Crystal, Space group, Theory, Remark, Alloy formation enthalpy from the Cmc21 parent compounds Mg2CdTe3 and Mg2CdSe3 [meV/atom]
Mg2CdTe2Se, Cmc21, hybrid DFT (HSE06), doubtful: it includes the strain energy of another functional's geometry, 16.77